- amorphous InGaZnO4 of low density (5.24 g/cm³), Zn atom (bonded to 4 O; 3.93 Å from the defect) at interstitial H (charge -1; as H on metal; nearest metals In at 1.7 Å, Ga at 3.1 Å, Ga at 3.5 Å, Zn at 3.7 Å and Ga at 3.7 Å): DFT-r2SCAN (remark: not checked against measurements; a learned potential made the glass; usually not the lowest form at this charge; without the cell's charged background, about 0.2 eV higher per unit of positive charge; with the core hole its sign may differ) initial-state contribution to the Zn 1s binding energy shift from the average over Zn atoms in the defect-free film -0.16 eV, defect-induced initial-state shift in the Zn 1s binding energy of the same atom 0.00 eV